Calculated properties

| Compound | Space group | System | Theory | Result | measured |
|---|---|---|---|---|---|
| In3NAsSb | Cm, No. 8 | Cm site ordering, fraction of unlike pairs = 56% | DFT (PBEsol) | density 6.148 g/cm³; mean distance to the nearest neighbour 2.388 Å; lattice constant a 21.97 Å; lattice constant b 4.052 Å; lattice constant c 7.078 Å; β of the conventional cell 107.9 ° | - |
| CdGa2S2Se2 | P1, No. 1 | - | HSE06 hybrid DFT | density 4.542 g/cm³; mean distance to the nearest neighbour 2.366 Å; lattice constant a 5.711 Å; lattice constant b 5.743 Å; lattice constant c 6.591 Å; mean distance from the Cd site to its 4 nearest neighbours 2.604 Å | - |
| Pd2Ge | I4/mmm, No. 139 | - | r2SCAN meta-GGA | density 9.592 g/cm³; mean distance to the nearest neighbour 2.527 Å; lattice constant a 4.002 Å; lattice constant c 6.172 Å; shortest distance from Pd to another atom 2.527 Å | Pd2Ge (Fe2P type, P-62m): density = 10.69 g/cm³ (X-ray density) |
| InB3Al4N8 | R3m, No. 160 | - | r2SCAN meta-GGA | density 4.089 g/cm³; mean distance to the nearest neighbour 1.723 Å; lattice constant a 2.967 Å; lattice constant c 58.67 Å; mean distance from the B site to its 4 nearest neighbours 1.724 Å | - |
| Hf2SnTe6 | C2/m, No. 12 | - | r2SCAN+D3(BJ) | density 7.090 g/cm³; mean distance to the nearest neighbour 2.886 Å; lattice constant a 18.34 Å; lattice constant b 3.962 Å; lattice constant c 8.280 Å; β of the conventional cell 104.9 ° | - |
| Hf2In2C | R-3m | - | r2SCAN meta-GGA | density 10.23 g/cm³; mean distance to the nearest neighbour 2.481 Å; lattice constant a 3.330 Å; lattice constant c 30.35 Å; mean distance from the Hf site to its 3 nearest neighbours 2.270 Å | - |
| Mg2ZrSiO6 | R3, No. 146 | - | r2SCAN meta-GGA | density 4.391 g/cm³; mean distance to the nearest neighbour 1.877 Å; lattice constant a 5.054 Å; lattice constant c 13.54 Å; mean distance from the Si site to its 6 nearest neighbours 1.818 Å | - |
| MgBeSnPbAs4 | P1, No. 1 | - | DFT (PBEsol) | density 5.423 g/cm³; mean distance to the nearest neighbour 2.405 Å; lattice constant a 7.232 Å; lattice constant b 7.234 Å; lattice constant c 13.02 Å | - |